{"formula": "ordered ZnS0.25Se0.5Te0.25", "sg": "Amm2", "xc": "PBEsol", "mean electron effective mass [m_e]": 0.10}